compound & space group & system & functional & result \\
\hline
CrAs$_2$ & Pnn2 & at 7.5 GPa & PBEsol+DMFT & largest lasting moment of a d shell in the paramagnet 2.413 μB; largest instantaneous moment of a d shell 2.834 μB \\
TiPd$_2$ & I4/mmm & - & PBEsol+DMFT & largest lasting moment of a d shell in the paramagnet 0.136 μB; largest instantaneous moment of a d shell 1.591 μB; mass enhancement of the quasiparticles 1.145 \\
Ir$_2$VAl & Fm$\bar{3}$m & - & PBEsol+DMFT & largest lasting moment of a d shell in the paramagnet 1.292 μB; largest instantaneous moment of a d shell 2.129 μB; mass enhancement of the quasiparticles 1.701 \\
FeTi$_2$Si$_2$ & P4/mbm & - & PBEsol+DMFT & largest lasting moment of a d shell in the paramagnet 0.711 μB; largest instantaneous moment of a d shell 1.809 μB; mass enhancement of the quasiparticles 1.882 \\
CrRh4 & I4/m & -3% biaxial strain in the (001) plane & PBEsol+DMFT & largest lasting moment of a d shell in the paramagnet 1.549 μB; largest instantaneous moment of a d shell 2.593 μB; mass enhancement of the quasiparticles 1.906 \\
PdAgCuSe$_4$ & Imma & - & PBEsol+DMFT & largest lasting moment of a d shell in the paramagnet 0.008 μB; largest instantaneous moment of a d shell 0.909 μB; mass enhancement of the quasiparticles 1.004 \\
RbPbRhF$_6$ & F$\bar{4}$3m & at 4 GPa & PBEsol+DMFT & largest lasting moment of a d shell in the paramagnet 0.000 μB; largest instantaneous moment of a d shell 0.820 μB \\
Fe$_6$PtPd & C2/m & C2/m-ordered & PBEsol+DMFT & largest lasting moment of a d shell in the paramagnet 2.113 μB; largest instantaneous moment of a d shell 2.549 μB \\
Co$_2$NiCu$_2$ & C2/m & -1% [010] uniaxial strain & PBEsol+DMFT & largest lasting moment of a d shell in the paramagnet 0.992 μB; largest instantaneous moment of a d shell 1.639 μB; mass enhancement of the quasiparticles 2.584 \\
TiNiCl$_6$ & P$\bar{3}$1m & - & PBEsol+DMFT & largest lasting moment of a d shell in the paramagnet 1.812 μB; largest instantaneous moment of a d shell 1.873 μB \\
CrPt$_3$Se$_8$ & C2/m & - & PBEsol+DMFT & largest lasting moment of a d shell in the paramagnet 3.206 μB; largest instantaneous moment of a d shell 3.431 μB \\
AgMnTiS4 & Imma & +1.5% biaxial strain in the (001) plane & PBEsol+DMFT & largest lasting moment of a d shell in the paramagnet 3.827 μB; largest instantaneous moment of a d shell 3.964 μB \\
Zr2TiPt4Si4 & Immm & +2.4% uniaxial strain along [010] & PBEsol+DMFT & largest lasting moment of a d shell in the paramagnet 0.268 μB; largest instantaneous moment of a d shell 1.633 μB; mass enhancement of the quasiparticles 1.124 \\
Ir$_2$Co & C2/m & - & PBEsol+DMFT & largest lasting moment of a d shell in the paramagnet 0.683 μB; largest instantaneous moment of a d shell 1.627 μB; mass enhancement of the quasiparticles 1.626 \\
Ca2CrVO6 & C2/m & - & PBEsol+DMFT & largest lasting moment of a d shell in the paramagnet 2.831 μB; largest instantaneous moment of a d shell 3.021 μB \\
Mn$_3$Pd & P$\bar{4}$m2 & - & PBEsol+DMFT & largest lasting moment of a d shell in the paramagnet 3.309 μB; largest instantaneous moment of a d shell 3.522 μB \\